Calculated properties

When a C dangling bond back-bonded to three Si atoms near the interface of SiO2 on the polar faces of 4H-SiC (model 4) (0.8 Å into the 4H-SiC from interface 2, the C face, (000-1), of 4H-SiC against SiO2, total charge 0, reaction: C• + H2 → C-H + H) is calculated with RPBE (remark: one path at one site in one model; the reactants have a lower arrangement; the same calculation in HSE06 missed its lab check), the energy of the initial state relative to the neutral dangling bond alone and H2 in the gas is 1.27 eV.
We ran r2SCAN on a Si DB backed by three Si atoms near the Si(001)/HfSiO4 interface (0.5 Å into the Si from interface 2, the lower (001) face of Si against HfSiO4, total charge 0, reaction: Si• + H2 → Si-H + H) (remark: one path at one site in one model; the released atom ends up bonded, not free; an end point may not be fully relaxed; the same calculation in HSE06 missed its lab check) and found that its energy of the initial state relative to the neutral dangling bond alone and H2 in the gas is 0.08 eV and its reaction energy from separated reactants to separated products is 1.20 eV.
When a Si dangling bond (backed by three Si, a centre of the Pb family) near the interface of interface between SiO2 and Si(110) (0.9 Å into the Si from interface 1, total charge 0, reaction: Si• + H2 → Si-H + H) is calculated with LC-ωPBE (remark: one path at one site in one model; the released atom ends up bonded, not free; the same calculation in HSE06 missed its lab check), the energy of the initial state relative to the neutral dangling bond alone and H2 in the gas is 0.32 eV, the energy of the transition state relative to the neutral dangling bond alone and H2 in the gas is 1.20 eV, the energy of the final state relative to the neutral dangling bond alone and H2 in the gas is 0.37 eV and the reaction energy from separated reactants to separated products is 0.96 eV.
We ran r2SCAN on a threefold-coordinated Ga atom with one dangling bond and three N neighbours, near the interface between SiO2 and GaN(1-100) (0.7 Å into the GaN from interface 2, total charge 0, reaction: Ga• + H2 → Ga-H + H) (remark: one path at one site in one model; not checked against measurements) and found that its energy of the initial state relative to the neutral dangling bond alone and H2 in the gas is 0.09 eV and its reaction energy from separated reactants to separated products is 1.35 eV.
When an N dangling bond (backed by three Ga) near the interface of Si3N4 on the polar faces of GaN (0.8 Å into the GaN from interface 2, the N face, (000-1), of GaN against Si3N4, total charge 0, reaction: N• + H2 → N-H + H) is calculated with RPBE (remark: one path at one site in one model; the released atom ends up bonded, not free; the start is hardly a minimum; the reactants have a lower arrangement; not checked against measurements), the energy of the initial state relative to the neutral dangling bond alone and H2 in the gas is 0.78 eV.
We ran RPBE on an unsaturated bond on a Si atom bonded to three O atoms, close to the interface of SiO2 on Si0.75Ge0.25(110) strained to match Si (4.3 Å into the amorphous SiO2 from interface 2, total charge 0, reaction: Si• + H2 → Si-H + H) (remark: one path at one site in one model; the reactants have a lower arrangement; the same calculation in HSE06 missed its lab check) and found that its energy of the initial state relative to the neutral dangling bond alone and H2 in the gas is 0.66 eV.